DFT results

Pd9AuZn2 in P4/mmm by r2SCAN -> calculated band gap with spin-orbit coupling 0.00 eV
MoO2 in R3m by r2SCAN+U+rVV10 -> elastic constant (C11) 508 GPa, elastic constant (C12) 193 GPa, elastic constant (C13) 13.5 GPa, elastic constant (C33) 60.6 GPa, elastic constant (C44) 15.8 GPa, elastic constant (C14) 4.5 GPa